| formula | space group | method | energy of formation [eV/atom] |
|---|---|---|---|
| monoclinic Cu2TcI6 | P21/c | DFT (r2SCAN) | -0.20 |
| Ag2Al2Te3Se | C2 | DFT (r2SCAN) | -0.50 |